At the TM level, a neutral Rh vacancy (next to 1 Au and 6 La) in La6Rh2CoAu (R3) (30-atom cell, from the pure elements) (remark: doubtful: it includes the strain energy of another functional's geometry) shows a formation energy of 1.3 eV.
At the r²SCAN+SOC level, a neutral C vacancy defect (Vac$_\text{C}$) in rhombohedral C2 Hf3 N3 Ti2 (R$\bar{3}$m, rhombohedral) (40 atoms per supercell, pure elements as reference) (remark: doubtful: it includes the strain energy of another functional's geometry) shows a formation energy of 1.7 eV.
At the rev-vdW-DF2 level, a neutral In vacancy in PdCu2In (P4/mmm) (32-atom cell, from the pure elements) (remark: doubtful: it includes the strain energy of another functional's geometry) shows a formation energy of 1.4 eV.
According to SevenNet-l3i5 (machine-learned potential), a neutral Co vacancy defect (Vac$_\text{Co}$) (site 3 of 3) in tetragonal Co3 Fe1 Si4 Y2 (P$\bar{4}$m2, tetragonal) (40 atoms per supercell, pure elements as reference) has a formation energy of 1.6 eV.
At the BEEF-vdW level, neutral Nb on the Pt site (Nb$_\text{Pt}$) (next to 4 Nb and 8 Pt) in monoclinic Cu2 Nb1 Pt5 (C2/m, monoclinic) (32 atoms per supercell, pure elements as reference) (remark: doubtful: it includes the strain energy of another functional's geometry) shows a formation energy of -0.2 eV.
According to r²SCAN+D3(BJ), neutral Ga on the S site (Ga$_\text{S}$) (site 1 of 2) in monoclinic As1 Ga1 S2 Y4 (P2/m, monoclinic) (32 atoms per supercell, pure elements as reference) has a formation energy of 4.3 eV.
According to r²SCAN+rVV10, a neutral Si interstitial (Si$_\text{i}$) in tetragonal La1 O8 Si2 Ta1 (I$\bar{4}$, tetragonal) (24 atoms per supercell, pure elements as reference) has a formation energy of 4.1 eV.
According to LDA, a neutral Ge vacancy defect (Vac$_\text{Ge}$) in tetragonal Cu1 Ga1 Ge1 Zr1 (P4/nmm, tetragonal) (32 atoms per supercell, pure elements as reference) (remark: doubtful: it includes the strain energy of another functional's geometry) has a formation energy of 3.0 eV.
At the PET-OMat-S (machine-learned potential) level, a neutral Au vacancy defect (Vac$_\text{Au}$) in tetragonal Au1 Mo1 Ti2 (P4/mmm, tetragonal) (32 atoms per supercell, pure elements as reference) shows a formation energy of 2.3 eV.
According to r2SCAN, a neutral Nb vacancy in Nb2W3Mo2 (R-3m) (28-atom cell, from the pure elements) has a formation energy of 4.1 eV.
According to rVV10, a neutral Pt vacancy defect (Vac$_\text{Pt}$) (site 1 of 3) in monoclinic Pt3 S1 Se7 Ti1 (Cm, monoclinic) (24 atoms per supercell, pure elements as reference) (remark: doubtful: it relaxed to a cell whose proportions differ from the given one's by over 8%) has a formation energy of 2.8 eV.
According to SOGGA, a neutral O interstitial in In3Ga2Sb5 (Cm) (30-atom cell, from the pure elements) (remark: doubtful: it includes the strain energy of another functional's geometry) has a formation energy of -1.6 eV.